DFT (PBEsol) gives rock-salt GaN co-doped with 8.33 at.% Li and 16.7 at.% Hf (cation basis) (stress-free, one quasi-random Ga36Hf8Li4N48 cell) (remark: not checked against measurements) a lattice constant a of 4.305 Å.
r2SCAN meta-GGA gives calcium and silicon co-doped AlN, hexagonal BN-like polymorph with planarity enforced, 16.7% and 16.7% of cation sites respectively (clamped to the wurtzite phase's (0001) plane at 0% biaxial strain, one quasi-random Al32Ca8Si8N48 cell) (remark: not checked against measurements) a lattice constant a of 3.185 Å and a lattice constant c of 4.774 Å.
r2SCAN meta-GGA predicts that zinc blende GaN co-doped with 4.17% Sr and 4.17% Ge on the cation sites (stress-free, one quasi-random Ga44Sr2Ge2N48 cell) (remark: not checked against measurements) has a lattice constant a of 4.539 Å.
DFT-LDA gives rutile-phase TiO2 containing 2 In in place of Ti and 1 vacant O site per 24 formula units (lowest arrangement found, stress-free, space group P1, the ideal rutile cell's axes a ≤ b) (remark: not checked against measurements; the rutile cell can't hold a distortion that may lower it) a lattice constant a of 4.578 Å, a lattice constant b of 4.578 Å, a lattice constant c of 2.960 Å, a volume per formula unit of 31.01 Å³ and a largest deviation of a cell angle from 90° of 1.0 degrees.
r2SCAN meta-GGA gives Zn0.67Mg0.33O in the flat-layer P6_3/mmc-type hexagonal structure (planarity imposed), cation sites 2.08% occupied by Ce and 2.08% vacant for charge neutrality (stress-free, one quasi-random Zn30Mg16CeO48 cell) (remark: not checked against measurements) a lattice constant a of 3.463 Å and a lattice constant c of 4.373 Å.
DFT-LDA gives cation-deficient rocksalt Zn0.67Mg0.33O with 8.33% Ga and 4.17% compensating vacancies on the cation sublattice (stress-free, one quasi-random Zn26Mg16Ga4O48 cell) (remark: not checked against measurements) a lattice constant a of 4.187 Å.
r²SCAN+rVV10 predicts that Ga-doped wurtzite Zn0.67Mg0.33O with Ga on 4.17% of cation sites and charge-compensating vacancies on 2.08% of cation sites (stress-free, one quasi-random Zn29Mg16Ga2O48 cell) (remark: not checked against measurements) has a lattice constant a of 3.241 Å and a lattice constant c of 5.146 Å.
HSE06 hybrid DFT gives La- and W-codoped o-HfO2 (Pca2₁), La at 6.25% and W at 3.12% of the cation sublattice (stress-free, one quasi-random Hf29La2WO64 cell) (remark: not checked against measurements) a lattice constant a of 5.284 Å, a lattice constant b of 5.076 Å and a lattice constant c of 5.099 Å.